Simulation summary

rev-vdW-DF2 run on the reaction HCOOH* → COOH* + H* on Ru(0001) precovered with 9.8 CO per nm², 1.02 nm² cell finished: d(C–H) at the transition state for the bond being cleaved = 1.27 Å, magnitude of the TS imaginary frequency with the slab atoms held fixed = 147 cm⁻¹, q_Bader(ads) at the TS = -0.16 e, ΔZPE‡ (forward) = -0.13 eV